DFT results

r²SCAN with half a core hole run on amorphous InGaZnO4 of low density (5.24 g/cm³), random O atom, defect-free (remark: such values missed their lab check; a learned potential made the glass) finished: onset of the O K-edge absorption (where the cross-section reaches 0.25 Mb, with 1 eV broadening, calibrated to ZnO's measured peak, mean over 32 sites) = 532.11 eV, onset of the O K-edge absorption (where the cross-section reaches 0.25 Mb, with 1 eV broadening, calibrated to ZnO's measured peak, lowest of 32 sites) = 531.25 eV, onset of the O K-edge absorption (where the cross-section reaches 0.25 Mb, with 1 eV broadening, calibrated to ZnO's measured peak, highest of 32 sites) = 533.30 eV, scatter (1σ) of the onset of the O K-edge absorption (over 32 sites) = 0.63 eV, onset of the O K-edge absorption (where the cross-section reaches 0.25 Mb, with 1 eV broadening, calibrated to ZnO's measured peak, mean over the 3 sites where it's bonded to 2 Ga and 1 Zn) = 532.94 eV, onset of the O K-edge absorption (where the cross-section reaches 0.25 Mb, with 1 eV broadening, calibrated to ZnO's measured peak, mean over the 3 sites where it's bonded to 2 In and 2 Zn) = 531.57 eV
LAK with a full core hole on r²SCAN geometries run on a-In–Ga–Zn–O with cation ratio In:Ga:Zn = 2:1:2, O atom (neighbours Ga at 1.84 Å (which has 4 O), Ga at 1.88 Å (5 O), In at 2.38 Å (5 O)), no defects, quench #4, broadening = 1 eV, energy calibrated to expt. ZnO peak (remark: such values missed their lab check; a learned potential made the glass) finished: onset of the O K-edge absorption (where the cross-section reaches 0.25 Mb) = 532.33 eV, centroid of the O K-edge absorption (over 528 to 548 eV) = 538.32 eV, peak energy of the O K-edge absorption (1st of 2 peaks) = 533.8 eV, peak energy of the O K-edge absorption (2nd of 2 peaks) = 537.8 eV
LAK with a full core hole on r²SCAN geometries run on amorphous InGaO_x (In/Ga = 3/1), O atom (neighbours In at 2.01 Å (which has 4 O), In at 2.08 Å (6 O), In at 2.11 Å (5 O)), no defects, quench #2, broadening = 1 eV, energy calibrated to expt. ZnO peak (remark: such values missed their lab check; a learned potential made the glass) finished: onset of the O K-edge absorption (where the cross-section reaches 0.25 Mb) = 530.75 eV, centroid of the O K-edge absorption (over 528 to 548 eV) = 538.46 eV, peak energy of the O K-edge absorption (1st of 5 peaks) = 532.9 eV, peak energy of the O K-edge absorption (2nd of 5 peaks) = 535.2 eV, peak energy of the O K-edge absorption (3rd of 5 peaks) = 538.9 eV, peak energy of the O K-edge absorption (4th of 5 peaks) = 543.6 eV
r²SCAN with a full core hole run on a-In–Ga–Zn–O with cation ratio In:Ga:Zn = 1:3:6, O atom (neighbours Ga at 1.80 Å (which has 4 O), Ga at 1.85 Å (4 O), Zn at 2.06 Å (4 O); 3.22 Å from the defect) at an O vacancy (charge +2; the missing O was bonded to 2 Ga and 1 Zn; nearest metals Ga at 1.8 Å, Zn at 2.0 Å, Ga at 2.7 Å, Zn at 3.0 Å and Zn at 3.5 Å), spectrum broadened by 1 eV, photon energies calibrated using the experimental ZnO peak (remark: such values missed their lab check; a learned potential made the glass; includes a lasting rearrangement of the glass) finished: onset of the O K-edge absorption (where the cross-section reaches 0.25 Mb) = 532.45 eV, centroid of the O K-edge absorption (over 528 to 548 eV) = 538.56 eV, peak energy of the O K-edge absorption (1st of 2 peaks) = 535.1 eV, peak energy of the O K-edge absorption (2nd of 2 peaks) = 536.4 eV
r²SCAN with a full core hole run on amorphous InZnO_x (In/Zn = 1/3), O atom (neighbours Zn at 1.89 Å (which has 4 O), Zn at 1.90 Å (4 O), Zn at 1.93 Å (4 O)), no defects, quench #3, broadening = 1 eV, energy calibrated to expt. ZnO peak (remark: such values missed their lab check; a learned potential made the glass) finished: onset of the O K-edge absorption (where the cross-section reaches 0.25 Mb) = 531.52 eV, centroid of the O K-edge absorption (over 528 to 548 eV) = 538.47 eV, peak energy of the O K-edge absorption (1st of 4 peaks) = 534.0 eV, peak energy of the O K-edge absorption (2nd of 4 peaks) = 535.3 eV, peak energy of the O K-edge absorption (3rd of 4 peaks) = 542.2 eV, peak energy of the O K-edge absorption (4th of 4 peaks) = 546.8 eV
r²SCAN with half a core hole run on a-In–Ga–Zn–O with cation ratio In:Ga:Zn = 1:3:2, O atom (of a hydroxyl; neighbours Zn at 1.97 Å (which has 4 O), In at 2.11 Å (6 O); H at 0.984 Å; 0.98 Å from the defect) at interstitial H (charge +1; as a hydroxyl; nearest metals Zn at 2.5 Å, In at 2.7 Å, Zn at 2.8 Å, Ga at 3.0 Å and Zn at 3.0 Å), spectrum broadened by 1 eV, photon energies calibrated using the experimental ZnO peak (remark: such values missed their lab check; a learned potential made the glass) finished: onset of the O K-edge absorption (where the cross-section reaches 0.25 Mb) = 533.61 eV, centroid of the O K-edge absorption (over 528 to 548 eV) = 539.94 eV, peak energy of the O K-edge absorption (1st of 2 peaks) = 534.8 eV, peak energy of the O K-edge absorption (2nd of 2 peaks) = 540.4 eV
r²SCAN with half a core hole run on a-In–Ga–Zn–O with cation ratio In:Ga:Zn = 3:1:2, O atom (neighbours Ga at 1.84 Å (which has 4 O), Zn at 1.96 Å (4 O), In at 2.16 Å (6 O)), 1 eV broadening applied, energies calibrated with the experimental ZnO peak, for defect-free quenched realization 1 after reorganising to a lower-energy structure (remark: such values missed their lab check; a learned potential made the glass) finished: onset of the O K-edge absorption (where the cross-section reaches 0.25 Mb) = 531.59 eV, centroid of the O K-edge absorption (over 528 to 548 eV) = 538.84 eV, peak energy of the O K-edge absorption (1st of 3 peaks) = 533.8 eV, peak energy of the O K-edge absorption (2nd of 3 peaks) = 538.3 eV, peak energy of the O K-edge absorption (3rd of 3 peaks) = 546.8 eV
r²SCAN with half a core hole run on a-In–Ga–Zn–O with cation ratio In:Ga:Zn = 1:1:2, O atom (neighbours Zn at 2.00 Å (which has 4 O), In at 2.17 Å (5 O), In at 2.27 Å (5 O), In at 2.28 Å (5 O); 2.82 Å from the defect) at an O vacancy (charge +2; the missing O was bonded to 1 In, 1 Ga and 2 Zn; nearest metals Zn at 1.8 Å, In at 2.3 Å, Zn at 2.5 Å, Zn at 3.0 Å and Ga at 3.1 Å), spectrum broadened by 1 eV, photon energies calibrated using the experimental ZnO peak (remark: such values missed their lab check; a learned potential made the glass; includes a lasting rearrangement of the glass) finished: onset of the O K-edge absorption (where the cross-section reaches 0.25 Mb) = 531.12 eV, centroid of the O K-edge absorption (over 528 to 548 eV) = 538.18 eV, peak energy of the O K-edge absorption (1st of 4 peaks) = 532.8 eV, peak energy of the O K-edge absorption (2nd of 4 peaks) = 534.3 eV, peak energy of the O K-edge absorption (3rd of 4 peaks) = 536.8 eV, peak energy of the O K-edge absorption (4th of 4 peaks) = 540.5 eV
r²SCAN with half a core hole run on a-In–Ga–Zn–O with cation ratio In:Ga:Zn = 3:1:1, O atom (neighbours Ga at 1.81 Å (which has 4 O), In at 2.07 Å (5 O), In at 2.14 Å (6 O)), no defects, quench #2, broadening = 1 eV, energy calibrated to expt. ZnO peak (remark: such values missed their lab check; a learned potential made the glass) finished: onset of the O K-edge absorption (where the cross-section reaches 0.25 Mb) = 532.06 eV, centroid of the O K-edge absorption (over 528 to 548 eV) = 538.87 eV, peak energy of the O K-edge absorption (1st of 4 peaks) = 534.0 eV, peak energy of the O K-edge absorption (2nd of 4 peaks) = 536.2 eV, peak energy of the O K-edge absorption (3rd of 4 peaks) = 540.1 eV, peak energy of the O K-edge absorption (4th of 4 peaks) = 544.2 eV
r²SCAN with a full core hole run on amorphous In-Ga-Zn oxide (In:Ga:Zn = 4:2:3), O atom (of a hydroxyl; neighbours Zn at 1.98 Å (which has 4 O), Zn at 2.05 Å (4 O), Zn at 2.06 Å (4 O); H at 0.989 Å; 0.99 Å from the defect) at interstitial H (charge +1; as a hydroxyl; nearest metals Zn at 2.3 Å, Zn at 2.4 Å, Zn at 2.8 Å, In at 2.9 Å and Zn at 2.9 Å), 1 eV broadening, energy scale calibrated to ZnO's measured peak (remark: such values missed their lab check; a learned potential made the glass) finished: onset of the O K-edge absorption (where the cross-section reaches 0.25 Mb) = 533.95 eV, centroid of the O K-edge absorption (over 528 to 548 eV) = 539.61 eV, peak energy of the O K-edge absorption (1st of 2 peaks) = 538.9 eV, peak energy of the O K-edge absorption (2nd of 2 peaks) = 543.8 eV
r²SCAN with a full core hole run on a-In–Ga–Zn–O with cation ratio In:Ga:Zn = 1:2:1, O atom (of a hydroxyl; neighbours Zn at 2.03 Å (which has 4 O), In at 2.14 Å (6 O), In at 2.44 Å (6 O); H at 0.973 Å; 0.97 Å from the defect) at interstitial H (charge +1; as a hydroxyl; nearest metals Zn at 2.4 Å, In at 2.6 Å, In at 2.6 Å, Ga at 2.9 Å and Ga at 3.0 Å), spectrum broadened by 1 eV, photon energies calibrated using the experimental ZnO peak (remark: such values missed their lab check; a learned potential made the glass) finished: onset of the O K-edge absorption (where the cross-section reaches 0.25 Mb) = 533.50 eV, centroid of the O K-edge absorption (over 528 to 548 eV) = 539.35 eV, peak energy of the O K-edge absorption (1st of 2 peaks) = 536.2 eV, peak energy of the O K-edge absorption (2nd of 2 peaks) = 542.5 eV
r²SCAN with a full core hole run on amorphous InGaO_x (In/Ga = 1/1), O atom (neighbours In at 2.18 Å (which has 6 O), In at 2.21 Å (6 O), In at 2.28 Å (7 O), In at 2.30 Å (6 O)), no defects, quench #4, broadening = 1 eV, energy calibrated to expt. ZnO peak (remark: such values missed their lab check; a learned potential made the glass) finished: onset of the O K-edge absorption (where the cross-section reaches 0.25 Mb) = 531.50 eV, centroid of the O K-edge absorption (over 528 to 548 eV) = 537.82 eV, peak energy of the O K-edge absorption (1st of 3 peaks) = 533.0 eV, peak energy of the O K-edge absorption (2nd of 3 peaks) = 537.9 eV, peak energy of the O K-edge absorption (3rd of 3 peaks) = 547.1 eV
LAK with a full core hole on r²SCAN geometries run on amorphous Ga₂O₃, O atom (neighbours Ga at 1.82 Å (which has 4 O), Ga at 1.90 Å (5 O), Ga at 1.97 Å (5 O)), no defects, quench #3, broadening = 1 eV, energy calibrated to expt. ZnO peak (remark: such values missed their lab check; a learned potential made the glass) finished: onset of the O K-edge absorption (where the cross-section reaches 0.25 Mb) = 532.61 eV, centroid of the O K-edge absorption (over 528 to 548 eV) = 538.87 eV, peak energy of the O K-edge absorption (1st of 3 peaks) = 534.9 eV, peak energy of the O K-edge absorption (2nd of 3 peaks) = 538.4 eV, peak energy of the O K-edge absorption (3rd of 3 peaks) = 541.5 eV
LAK with a full core hole on r²SCAN geometries run on a-In–Ga–Zn–O with cation ratio In:Ga:Zn = 10:1:1, O atom (neighbours In at 2.07 Å (which has 5 O), In at 2.14 Å (6 O), In at 2.15 Å (5 O), In at 2.19 Å (6 O)), no defects, quench #1, broadening = 1 eV, energy calibrated to expt. ZnO peak (remark: such values missed their lab check; a learned potential made the glass) finished: onset of the O K-edge absorption (where the cross-section reaches 0.25 Mb) = 531.83 eV, centroid of the O K-edge absorption (over 528 to 548 eV) = 538.86 eV, peak energy of the O K-edge absorption (1st of 4 peaks) = 533.6 eV, peak energy of the O K-edge absorption (2nd of 4 peaks) = 535.7 eV, peak energy of the O K-edge absorption (3rd of 4 peaks) = 538.1 eV, peak energy of the O K-edge absorption (4th of 4 peaks) = 540.9 eV
LAK with a full core hole on r²SCAN geometries run on a-In–Ga–Zn–O with cation ratio In:Ga:Zn = 1:1:4, O atom (neighbours Zn at 2.01 Å (which has 4 O), In at 2.15 Å (5 O), In at 2.16 Å (6 O), Zn at 2.18 Å (5 O)), no defects, quench #2, broadening = 1 eV, energy calibrated to expt. ZnO peak (remark: such values missed their lab check; a learned potential made the glass) finished: onset of the O K-edge absorption (where the cross-section reaches 0.25 Mb) = 531.24 eV, centroid of the O K-edge absorption (over 528 to 548 eV) = 538.31 eV, peak energy of the O K-edge absorption (1st of 4 peaks) = 533.2 eV, peak energy of the O K-edge absorption (2nd of 4 peaks) = 537.8 eV, peak energy of the O K-edge absorption (3rd of 4 peaks) = 540.2 eV, peak energy of the O K-edge absorption (4th of 4 peaks) = 544.6 eV
r²SCAN with half a core hole run on amorphous In-Ga-Zn oxide (In:Ga:Zn = 4:1:1), O atom (neighbours In at 2.08 Å (which has 6 O), In at 2.12 Å (5 O), In at 2.13 Å (5 O)), defect-free, quenched sample 3, 1 eV broadening, energy scale calibrated to ZnO's measured peak (remark: such values missed their lab check; a learned potential made the glass) finished: onset of the O K-edge absorption (where the cross-section reaches 0.25 Mb) = 531.17 eV, centroid of the O K-edge absorption (over 528 to 548 eV) = 538.49 eV, peak energy of the O K-edge absorption (1st of 3 peaks) = 532.9 eV, peak energy of the O K-edge absorption (2nd of 3 peaks) = 539.3 eV, peak energy of the O K-edge absorption (3rd of 3 peaks) = 545.2 eV
r²SCAN with a full core hole run on amorphous InZnO_x (In/Zn = 1/1), O atom (neighbours Zn at 1.89 Å (which has 4 O), Zn at 1.98 Å (4 O), In at 2.04 Å (6 O), In at 2.15 Å (6 O)), no defects, quench #4, broadening = 1 eV, energy calibrated to expt. ZnO peak (remark: such values missed their lab check; a learned potential made the glass) finished: onset of the O K-edge absorption (where the cross-section reaches 0.25 Mb) = 532.30 eV, centroid of the O K-edge absorption (over 528 to 548 eV) = 538.63 eV, peak energy of the O K-edge absorption (1st of 2 peaks) = 534.4 eV, peak energy of the O K-edge absorption (2nd of 2 peaks) = 537.2 eV
LAK with a full core hole on r²SCAN geometries run on a-In–Ga–Zn–O with cation ratio In:Ga:Zn = 5:1:6, O atom (of those within 4 Å) whose 1s level changes most at an O vacancy (charge 0) (remark: such values missed their lab check; a learned potential made the glass; some sites may ionize in a larger cell; some sites include a lasting rearrangement of the glass) finished: onset of the O K-edge absorption (where the cross-section reaches 0.25 Mb, with 1 eV broadening, calibrated to ZnO's measured peak, mean over 15 sites) = 531.55 eV, onset of the O K-edge absorption (where the cross-section reaches 0.25 Mb, with 1 eV broadening, calibrated to ZnO's measured peak, lowest of 15 sites) = 530.72 eV, onset of the O K-edge absorption (where the cross-section reaches 0.25 Mb, with 1 eV broadening, calibrated to ZnO's measured peak, highest of 15 sites) = 532.51 eV, scatter (1σ) of the onset of the O K-edge absorption (over 15 sites) = 0.53 eV, centroid of the O K-edge absorption (over 528 to 548 eV, with 1 eV broadening, calibrated to ZnO's measured peak, mean over 15 sites) = 538.36 eV, centroid of the O K-edge absorption (over 528 to 548 eV, with 1 eV broadening, calibrated to ZnO's measured peak, lowest of 15 sites) = 537.86 eV